A hafnium–hafnium defect pair (Hf(Al)–Hf(Al)) in wurtzite aluminum nitride [#186] (charge +1, spin 1/2, about Cs symmetry, nucleus: Al with 4 N at 1.88 to 1.90 Å, 5.34 Å from the atom with the most spin) was studied in r²SCAN on HSE06 geometries, where its quadrupole coupling eQVzz/h of ²⁷Al equals 1.63 MHz and its net spin on the atom (in its Voronoi cell) equals 0.004 electrons.